NaIF4 (I4/mcm) was studied in r²SCAN, where its magnetic moment per atom equals 0.00 Bohr magnetons per atom.
Bi2RbF7 (Cmm2) was studied in PBE, where its magnetic moment per atom equals 0.00 Bohr magnetons per atom.